First-principles data

compound, symmetry, theory, computed E_g (direct) [eV]
Li2Cu5Si4O14, P-1, r2SCAN+U, 2.44